DFT results

| formula | symmetry | case | method | remark | result |
|---|---|---|---|---|---|
| cubic HfAuCd₂ intermetallic | F-43m | - | vdW-DF3-opt2 | - | energy of formation -0.18 eV per atom |
| rhombohedral Ti₃Mo₂ intermetallic | R-3m | -1% biaxial strain parallel to (0001) | EAM (force field) | - | volume 16.6 Å³ per atom |
| RbNaZn2As2 | P-3m1 | - | SCAN | doubtful: it includes the strain energy of another functional's geometry | energy of formation -0.51 eV per atom |
| TiNi2In | Fm-3m | - | DFT (r2SCAN) | without LO-TO splitting | top optical phonon 226 cm⁻¹ |
| rhombohedral NiAuAl₂ intermetallic | R3m | - | vdW-DF2 | - | lowest optical phonon at the zone centre (negative if imaginary) 62.34 cm⁻¹ |
| Co2TiSi2 | I4/mmm | - | RPA@r2SCAN | - | energy of formation -0.48 eV per atom |
| Cd5Hg2S6Se | Imm2 | +2% uniaxial strain along [100], other dimensions held | DFT (r2SCAN) | without LO-TO splitting | top optical phonon 278 cm⁻¹ |
| trigonal yttrium scandium aluminum nitride Y₃Sc₂AlN₆ | P3m1 | - | DFT (r2SCAN) | - | volume 12.5 Å³ per atom |
| Na2HgSiS4 | I-42m | - | MACE-MPA-0 (machine-learned potential) | - | lowest optical phonon at the zone centre (negative if imaginary) 45.99 cm⁻¹ |
| ZrPt2S3Se3 | Cm | - | DFT (LDA) | doubtful: it includes the strain energy of another functional's geometry | energy of formation -0.79 eV per atom |
| tetragonal CaNbNO₂ | I4cm | - | DFT (PBEsol) | - | volume 12.2 Å³ per atom |
| HfTi2GaB | P4/mmm | - | r2SCAN+SOC | - | volume 16.3 Å³ per atom |
| LiAlSe2 | I-42d | - | DFT (r2SCAN) | without LO-TO splitting | top optical phonon 383 cm⁻¹ |
| stannite CuMn₂InSe₄ | - | -1.5% biaxial strain parallel to (001) | PBEsol+DMFT | - | largest lasting moment of a d shell in the paramagnet 4.804 μB; largest instantaneous moment of a d shell 4.825 μB |
| orthorhombic NiPt₃ intermetallic | Pmmm | - | MACE-MPA-0 (machine-learned potential) | - | volume 14.7 Å³ per atom |
| CdSnGe2O6 | R3 | - | DD-RSH-CAM | - | theoretical smallest direct gap 3.577 eV |
| cubic rubidium hexafluorogermanate | Fm-3m | - | HSE06@PBE | - | theoretical band gap 8.65 eV |
| tetragonal Ti₆Nb₄CoPd intermetallic | I4/mmm | - | DFT (PBEsol) | - | volume 15.8 Å³ per atom |
| tetragonal PtLi₂Cu₄ intermetallic | I4/mmm | in the PtAu₂Cu₄ lattice | hybrid DFT (HSE06) | - | density of states within about 0.2 eV of the Fermi level 0.258 states/eV per atom |
| monoclinic Gd₂La₂O₃N | Pm | - | hybrid DFT (HSE06) | - | density of states within about 0.4 eV of the Fermi level 0.249 states/eV per atom; spin polarisation near the Fermi level -1.14 %; largest spin moment on one atom 6.974 μB |
| monoclinic rubidium lithium cadmium oxide RbLiCd₃O₄ | Cm | - | DFT (r2SCAN) | without LO-TO splitting | top optical phonon 519 cm⁻¹ |
| Ga2Al3As3Sb2 | Imm2 | -1.5% biaxial strain in the (001) plane | DFT (PBEsol) | - | lowest optical phonon at the zone centre (negative if imaginary) 46.86 cm⁻¹ |
| PtAuSn4 | P4/mmm | - | rVV10 | - | density of states within about 0.2 eV of the Fermi level 0.476 states/eV per atom |
| rhombohedral scandium gold carbide Sc₂Au₂C | R-3m | - | DFT (PBEsol) | - | energy of formation -0.52 eV per atom |